Calculated properties

When CaCu4P2 (space group R-3m) is calculated with r2SCAN meta-GGA, the mass density is 5.74 g/cm^3, the energy above the lowest-energy combination of other phases is 38 meV per atom, the E_coh per atom is 3.97 eV per atom and the N(E_F) is 0.19 per eV per atom.

When MnFe2O2F4 (space group Pnnm) is calculated with r2SCAN+U, the maximum altermagnetic spin splitting is 0.02 eV, the average AM spin splitting is 0.001 eV and the stabilization energy of the best altermagnetic state over the best non-altermagnetic state is 15.0 meV per magnetic atom.

When LiClO3 (lithium chlorate) (space group P1) is calculated with r2SCAN meta-GGA, the formation enthalpy is -0.70 eV per atom. Experiment gives LiClO3 (phase not stated) a formation enthalpy of -88.2 kcal/mol (298 K).

We ran an optimally tuned hybrid (PBE-based) on akimotoite (magnesium metasilicate) and found that its calculated difference between the minimum direct gap and the fundamental gap with the optimally tuned hybrid functional is 0.10 eV, its tuned short-range exact-exchange admixture is 34.5 % and its ⟨r²⟩ − ⟨r⟩² of the Wannier function used for tuning is 0.83 Å².

When AgB3O5 (space group C2) is calculated with r2SCAN+rVV10, the formation enthalpy is -2.10 eV per atom.

When AgGaSiTe4 (space group I-4) is calculated with r2SCAN meta-GGA, the formation enthalpy is -0.20 eV per atom.

When Y2V2O7 (space group Fd-3m) is calculated with r2SCAN+U, the average volume per atom is 11.4 Å3/atom.

We ran HSE06 hybrid DFT on BaU2O7 (barium diuranate) (space group I4/mmm) and found that its calculated energy band gap is 3.27 eV.

When Li2O3(O2) (space group Pmn21) is calculated with r2SCAN meta-GGA, the calculated energy band gap is 0.00 eV.

We ran r2SCAN meta-GGA on Ba2Cr(BO3)2 (space group C2/m) and found that its net magnetic moment μ is 0.00 μ_B/atom.

When Cs3W2Br9 (space group R3m) is calculated with r2SCAN+rVV10, the average volume per atom is 32.4 Å3/atom.

We ran r2SCAN meta-GGA on kappa-phase Hf9Mo4Si and found that its energy liberated on incorporation of F2 is 10.19 eV per molecule and its F2 uptake by weight in the first reaction step is 18.8 %.

When MnIn2Cl4 (space group I4/mmm) is calculated with r2SCAN+U+rVV10, the calculated minimum vertical gap between the valence and conduction bands is 3.20 eV.

When Cs6TeI2 (space group Fm-3m) is calculated with DFT (PBE), the mass density is 2.75 g/cm^3, the energy above the lowest-energy combination of other phases is 194 meV per atom and the E_coh per atom is 1.89 eV per atom.

When Cs2WSe4 (space group Fd-3m) is calculated with r2SCAN meta-GGA, the formation enthalpy is -0.92 eV per atom.

We ran r2SCAN meta-GGA on Pr4Cu2O7 (space group C2/m) (remark: 4f levels left out) and found that its calculated energy band gap is 1.93 eV.

We ran r2SCAN meta-GGA on Y2BiAs (space group Fd-3m) and found that its net magnetic moment μ is 0.00 μ_B/atom.

We ran a learned potential, which relaxed it where DFT didn't on V3CAs (space group P63/mmc) and found that its volume of the structure optimised with an ML potential alone is 12.35 Å3/atom, its formation energy ΔE_f predicted by a machine-learned interatomic potential (MLIP) for its own relaxed structure is -0.244 eV per atom and its MLIP E_hull (MLIP-relaxed structure) is 331 meV per atom.

When CrMn3N (space group P4/mmm) is calculated with DFT (PBE), the mass density is 7.15 g/cm^3, the energy above the lowest-energy combination of other phases is 34 meV per atom, the E_coh per atom is 4.40 eV per atom and the N(E_F) is 0.76 per eV per atom.

We ran r2SCAN meta-GGA on NaMgAlO3 (space group C2/m) and found that its formation enthalpy is -2.81 eV per atom.

We ran r2SCAN meta-GGA on LuAuSi (space group P-6m2) and found that its average volume per atom is 19.4 Å3/atom.

We ran r2SCAN meta-GGA on Ti8Co16Ga3Ge4C2 (space group Fmmm) and found that its formation enthalpy is -0.40 eV per atom.

We ran DFT (PBE) on ScWC2 (space group R-3m) and found that its net magnetic moment μ is 0.00 μ_B/atom.

When Rb2KCrF6 (space group Fm-3m) is calculated with r2SCAN with spin-orbit coupling in second variation, the orbital magnetic moment of the most magnetic atom (r2SCAN) is -0.025 Bohr magnetons.

We ran DFT (PBE) on Ba3As2 (tribarium diarsenide) (space group P-3m1) and found that its net magnetic moment μ is 0.00 μ_B/atom.

We ran r2SCAN meta-GGA on Li4CuCl5 (space group P2/m) and found that its net magnetic moment μ is 0.00 μ_B/atom.

When ZnMn2N2 (space group I4/mmm) is calculated with r2SCAN meta-GGA, the net magnetic moment μ is 0.00 μ_B/atom.

When Sr3MgCoO6 (space group R-3c) (u: 6.0, double counting: following, kelvin: 600) is calculated with PBEsol+DMFT at 600 K with U = 6 eV, paramagnetic, the DMFT gap in the paramagnetic phase is 0.6 eV, the largest long-lived local moment along one axis in paramagnetic DMFT is 1.0 Bohr magnetons and the largest equal-time local moment along one axis in DMFT is 1.55 Bohr magnetons.

When ZrMoPd6 (space group P4/mmm) is calculated with r2SCAN meta-GGA, the mass density is 11.07 g/cm^3, the energy above the lowest-energy combination of other phases is 62 meV per atom, the E_coh per atom is 4.91 eV per atom and the N(E_F) is 0.47 per eV per atom.

When K2Cu2TiS4 (space group P42/nnm) is calculated with DFT (PBE), the net magnetic moment μ is 0.00 μ_B/atom.

We ran PBE+U on Sr2FeRuO6 (space group C2/m) and found that its calculated minimum vertical gap between the valence and conduction bands is 0.55 eV.

When LiCuSe (space group F-43m) is calculated with r2SCAN meta-GGA, the average volume per atom is 16.3 Å3/atom.